DFT (PBE) gives F incorporated on the O sublattice (site 1 of 2) in Ti3O (P-31c) (1/12 substitution) a computed E_gap (HOMO-LUMO) of 0.000 eV.
DFT (PBE) gives the (111) face of L12 Pd3Fe (Pm-3m) (6.6 Å thick) a largest local spin magnetic moment μ_spin of 3.403 μ_B.
DFT (PBE) predicts that YGa2Sc9N12 (C2/m) has a computed band gap Eg of 0.42 eV.
DFT (PBE) predicts that S incorporated on the N sublattice (site 6 of 6) in In5AlN6 (P3m1) (1/18 substitution) (remark: doubtful: it includes the strain energy of another functional's geometry) has a substitution energy E_sub of -0.31 eV.
DFT-LDA predicts that the (100) face of GaAlWO6 (P-42_1m) (9.2 Å thick) (remark: doubtful: it includes the strain energy of another functional's geometry) has a γ_surf of 1.44 J m-2.
r2SCAN meta-GGA predicts that the (110) face of TaCo2Al (P4/mmm) (3.9 Å thick) (remark: doubtful: it includes the strain energy of another functional's geometry) has a γ_surf of 2.38 J m-2.
HSE06@PBE predicts that the (11-20) face of CdAl2HfO6 (P-3m1) (5.1 Å thick) has a computed minimum direct band gap of 4.024 eV.
PBE+D3(BJ) predicts that a sheet of CuSnO2 (P4mm) (3 layers) has a vacuum work function of 5.12 eV.